kesterite Ag2ZnGeS4 (space group I-4) by r2SCAN => calculated Kane energy EP of the lowest direct interband transition 1.95 eV
GaAlSb2 (space group P-4m2) by r2SCAN => calculated Kane energy EP of the lowest direct interband transition 9.99 eV
Ba2Nb2O7 (space group P-1), gap: G0W0, wavelength: 800, thickness: 500 by r2SCAN => calculated Kane energy EP of the lowest direct interband transition 0.28 eV
ScGaO3 (space group C2/m) by r2SCAN => calculated Kane energy EP of the lowest direct interband transition 1.77 eV
Rb2Ta3Br9 (space group C2/m) by r2SCAN => calculated Kane energy EP of the lowest direct interband transition 0.00 eV
GaAl2Sb3 (space group Cc), gap: HSE06, wavelength: 1550, thickness: 500 by r2SCAN => calculated Kane energy EP of the lowest direct interband transition 0.00 eV
InSb3S6 (space group Cmc21) by r²SCAN+rVV10 => calculated Kane energy EP of the lowest direct interband transition 0.89 eV
AgMgInSe3 (space group Cm) by r²SCAN+rVV10 => calculated Kane energy EP of the lowest direct interband transition 1.38 eV